Q: What does B3LYP-D4/C-PCM with no outer waters give for [ZrCl$_{2}$(OH)$_{2}$(H$_{2}$O)$_{2}$] in water (singlet state, distorted octahedral geometry)?
A: The length of the shortest Zr–Cl bond is 2.476 Å, the Zr–Cl bond length (max) is 2.535 Å, the smallest Zr–O bond length to a hydroxido ligand is 1.945 Å, the longest Zr–OH bond length is 1.976 Å, the r$_{min}$(Zr–O$_{water}$) is 2.304 Å and the max. zirconium–water bond length r(Zr–O$_{w}$) is 2.324 Å.